First-principles data

BaCu2 (Fd-3m, cubic)
functional: DFT (PBEsol)
remark: without LO-TO splitting
top zone-centre optical mode: 128 cm^-1

SbF3 (Ama2), at 1.5 GPa
functional: DD-RSH-CAM
calculated E_g (direct): 7.920 eV

Ag8SF6 (R-3, rhombohedral)
functional: r2SCAN meta-GGA
cell volume per atom: 15.9 Å³ per atom

Ti2VC2Si (P6_3mc, hexagonal)
functional: HSE06 hybrid DFT
calculated band gap: 0.00 eV